Simulation summary

| Crystal | Space group | Case | lab value | Theory | Remark | Result |
|---|---|---|---|---|---|---|
| CuInAsCl | R3m | - | - | PBEsol+D3(BJ) | doubtful | electronic density of states near the Fermi level (within about 0.2 eV) 0.461 states/eV per atom |
| monoclinic NaOH | P21/m | +1.5% uniaxial strain along [010] | - | PBEsol | - | longest Na–X distance (X = first-shell neighbor) 2.788 Å; avg. transverse strain ε_T -0.298 % |
| In2Ga3As5 | R3m | - | - | MACE-MPA-0 (machine-learned potential) | - | mean atomic volume 26.1 Å³/atom |
| PdFeZn2 | P4/mmm | - | - | PBE | without LO-TO splitting | top zone-centre optical mode 230 cm-1 |
| half-Heusler ScNiSb | - | - | - | PBEsol | - | mean atomic volume 18.3 Å³/atom |
| ZnAl2Se4 | - | 2D slab | - | PBEsol | - | mean distance to the closest neighbouring atom 2.408 Å; distance between the outermost atomic planes 9.592 Å; a 3.814 Å; mean first-shell distance at the Se site 2.449 Å |
| ilmenite-type LiNbO3 | R-3 | under biaxial strain of +2.4% in the (0001) plane | - | PBEsol | - | min. optical phonon freq. at Γ (imag. as negative) 131.8 cm-1 |
| CdS | P6_3mc | lattice fixed to that of CdSe | unstrained CdS (wurtzite, P63mc): band gap 2.45 eV | revTPSS | - | calculated E_g 1.03 eV |
| GeTi2O6 | C222 | on the lattice of GeHf2O6 | - | HSEsol | - | calculated E_g 4.36 eV |
| Sn3HfF10 | Pmmm | - | - | BLYP | doubtful: it includes the strain energy of another functional's geometry | formation energy from the elements -2.85 eV/atom |
| HfTaN2 | P-6m2 | - | - | PBE | - | formation energy from the elements -1.25 eV/atom |
| NbVN2 | P3m1 | under biaxial strain of +1% in the (0001) plane | - | PBE | - | mean atomic volume 10.0 Å³/atom |